Computed values

a single Mn adatom on bare NiAl(110) by r²SCAN+rVV10 → nearest Ni neighbor distance at the minimum-energy binding site 2.40 Å, height above the topmost atom of the clean surface at the most stable adsorption site 1.78 Å, net atomic charge from Bader analysis at the most stable site 0.44 e, magnitude of the adatom's Hirshfeld magnetic moment (spin only) at the lowest-energy site 4.61 μ_B